DFT results

We ran PBEsol on Fe5 Ni3 Pd1 Pt1 (Amm2) and found that its density of states within about 0.2 eV of the Fermi level is 0.622 states/eV per atom, its spin polarisation near the Fermi level is -39.28 %, its shear modulus (Hill average) is 101.1 GPa, its Young's modulus (Hill average) is 261.6 GPa, its largest spin moment on one atom is 2.816 μB and its Poisson's ratio (Hill average) is 0.294. When Ca2 Cu1 Pd2 (Fdd2) is calculated with r2SCAN, the density of states within about 0.2 eV of the Fermi level is 0.365 states/eV per atom. We ran optPBE-vdW on C4 Hf5 N1 (I4/m) and found that its density of states within about 0.2 eV of the Fermi level is 0.152 states/eV per atom. When the (10-11) surface of Mg7In2 (P-31m) (8.1 Å film) is calculated with HSE06, the density of states within about 0.2 eV of the Fermi level is 0.344 states/eV per atom. When a (101̄0) slab of Ni1 Zn3 Zr2 (thickness t ≈ 9 Å (ordered-cell indices), Ag substitution at the outermost Zn sites) is calculated with PBEsol, the density of states within about 0.2 eV of the Fermi level is 0.976 states/eV per atom, the spin polarisation near the Fermi level is 7.04 % and the largest spin moment on one atom is 0.334 μB. We ran WC on a (101̄0)-oriented surface of Co3 Pd1 (P6₃/mmc) (8.9 Å thick layer) and found that its density of states within about 0.2 eV of the Fermi level is 0.839 states/eV per atom, its spin polarisation near the Fermi level is -66.10 % and its largest spin moment on one atom is 1.993 μB. When a (100)-oriented surface of Br5 Cl1 Cs2 Ir1 (I4mm) (3.7 Å thick layer) is calculated with PBEsol, the density of states within about 0.2 eV of the Fermi level is 0.953 states/eV per atom, the spin polarisation near the Fermi level is -78.38 % and the largest spin moment on one atom is 0.532 μB. When the (11-20) surface of MnFePdNi (P3m1) (7.7 Å film) is calculated with PBEsol (remark: doubtful), the density of states within about 0.2 eV of the Fermi level is 1.290 states/eV per atom, the spin polarisation near the Fermi level is -10.49 % and the largest spin moment on one atom is 3.293 μB. When the (010) surface of Hf3Pd2NiGaAl2 (Amm2) (6.1 Å film) is calculated with r2SCAN+rVV10, the density of states within about 0.2 eV of the Fermi level is 0.780 states/eV per atom. When the (100) surface of RhPd3 (I4/mmm) (3.9 Å film) is calculated with PBEsol (remark: doubtful: the average over energy may be far from the value at the Fermi level itself, and can even change the other way), the density of states within about 0.2 eV of the Fermi level is 2.158 states/eV per atom. We ran r2SCAN on Ce1 In1 Pt1 (P6̄2m) and found that its density of states within about 0.2 eV of the Fermi level is 1.726 states/eV per atom. When SrAu2Ga2Sn (P-3m1) is calculated with HSE06, the density of states within about 0.2 eV of the Fermi level is 0.310 states/eV per atom. When a (110)-oriented surface of Rh4 Sc5 Zr1 (P4/mmm) (4.5 Å thick layer) is calculated with r2SCAN, the density of states within about 0.2 eV of the Fermi level is 0.512 states/eV per atom. We ran r2SCAN on a (001) film of DySe (about 12 Å thick) (remark: doubtful: the cells may be in different spin or electronic states, so their differences needn't come from the stated change) and found that its density of states within about 0.2 eV of the Fermi level is 2.328 states/eV per atom, its spin polarisation near the Fermi level is -84.84 % and its largest spin moment on one atom is 4.586 μB. When a (110)-oriented surface of Al4 Co1 Cu3 (P4/mmm) (8.2 Å thick layer) is calculated with r2SCAN+rVV10, the density of states within about 0.2 eV of the Fermi level is 0.275 states/eV per atom, the spin polarisation near the Fermi level is 4.90 % and the largest spin moment on one atom is 1.251 μB. We ran TM on Ag1 Cu2 Pd3 (P3̄m1) and found that its density of states within about 0.2 eV of the Fermi level is 0.486 states/eV per atom. When a (110)-oriented surface of Cu1 Fe1 Hf2 (P4/mmm) (4.4 Å thick layer) is calculated with HSE12, the density of states within about 0.2 eV of the Fermi level is 0.435 states/eV per atom, the spin polarisation near the Fermi level is 3.08 % and the largest spin moment on one atom is 2.348 μB. We ran PBEsol on a (100)-oriented surface of Al1 Ca1 Ga2 Mg1 (I4̄m2) (8.5 Å thick layer) (remark: doubtful) and found that its density of states within about 0.2 eV of the Fermi level is 0.411 states/eV per atom. When a (001)-oriented surface of Au1 Hf4 S8 (F4̄3m) (5.2 Å thick layer) is calculated with r2SCAN, the density of states within about 0.2 eV of the Fermi level is 0.488 states/eV per atom. We ran PBEsol on a (112̄0) slab of Ag2 Al1 Ba1 (slab thickness of about 11 Å, surface indexed in the ordered cell) and found that its density of states within about 0.2 eV of the Fermi level is 0.776 states/eV per atom. We ran PBEsol on Co5 Ga4 Ge1 (P4/mmm) and found that its density of states within about 0.2 eV of the Fermi level is 0.551 states/eV per atom, its spin polarisation near the Fermi level is 30.23 %, its shear modulus (Hill average) is 62.97 GPa, its Young's modulus (Hill average) is 170.5 GPa, its elastic constant C11 is 244.8 GPa and its elastic constant C12 is 167.9 GPa. When In1 Zr3 (P6₃/mmc) is calculated with r2SCAN, the density of states within about 0.2 eV of the Fermi level is 0.880 states/eV per atom. We ran WC on a (100)-oriented surface of Au1 V5 (Cmmm) (4.4 Å thick layer) and found that its density of states within about 0.2 eV of the Fermi level is 1.283 states/eV per atom. When a (100)-oriented surface of Ge3 Ru4 Ti1 (I4/mmm) (10.6 Å thick layer) is calculated with BEEF-vdW (remark: doubtful), the density of states within about 0.2 eV of the Fermi level is 0.520 states/eV per atom.